Crystal; Space group; System; Method; Result
GaBAs2; R3m; -; TASK; calculated E_gap 0.89 eV
ZrAgGa2; P4/mmm; at 3 GPa; vdW-DF3-opt1; V/N 16.8 A^3/atom
TaNb3; P2/m; -; MS-PBEl; calculated E_gap 0.00 eV
Zn2CdHgS3Se; Pm; +2.4% biaxial strain in the (001) plane; LDA; calculated E_gap 0.33 eV